Relaxed structures from a DFT study of the gas-phase protolysis TiCl3I + HI → TiCl2I2 + HCl

They can include metastable forms and fragments. Learned potentials proposed many of the starting structures.

A free molecule (2 Cl, 2 I and 1 Ti atoms, singlet), relaxed in ωB97X-D3(BJ):
5
pbc="F F F"
Ti -0.092 0.009 0.014
Cl -1.165 1.877 0.054
Cl -1.445 -1.638 0.328
I 1.047 -0.258 -2.189
I 1.655 0.01 1.793
